First-principles data

Q: What does DFT (r2SCAN) give for the vanadium iron carbide V$_2$Fe$_2$C (P4/nmm)?
A: The magnetization M is 0.65 Bohr magnetons per atom.

Q: What does r2SCAN+rVV10 give for the zinc niobium telluride Zn$_2$Nb$_2$Te$_5$ (P1)?
A: The magnetization M is 0.00 Bohr magnetons per atom.

Q: What does DFT (r2SCAN) give for the platinum technetium oxide Pt$_2$TcO$_6$ (P$\bar{3}$1m)?
A: The magnetization M is 0.00 Bohr magnetons per atom.

Q: What does DFT (r2SCAN) give for the scandium nickel platinum silicide Sc$_6$Ni$_8$Pt$_8$Si$_7$ (Fm$\bar{3}$m) (remark: the magnetic order is undecided)?
A: The magnetization M is 0.04 Bohr magnetons per atom.